DFT results

Q: What does LAK on r²SCAN geometries give for a Ga atom (bonded to 4 O; to 5 O without the defect; 2.34 Å from the defect) at an O vacancy holding one H (charge -1; as H on metal; the missing O was bonded to 2 In and 2 Ga; nearest metals Ga at 1.8 Å, Ga at 2.3 Å, In at 2.5 Å, Zn at 3.4 Å and In at 3.5 Å) in melt-quenched amorphous InGaZnO₄ (quench rate 270 K/ps) (remark: such values missed their lab check; a learned potential made the glass; the structure isn't a minimum in HSE06; it may ionize in a larger cell; metals trap two of the electrons, and in HSE06 such forms are almost never as stable as charge +1; includes a lasting rearrangement of the glass)?
A: The ⁷¹Ga C_Q is -22.6 MHz.